Compound  Space group  Method  Maximum local moment m_max [Bohr magnetons]  J_s [T]  FM stabilisation energy against the most favourable competing order [meV per magnetic atom]
LiNi2Fe3O10B2  Pbam  r²SCAN+U  3.94  0.00  -38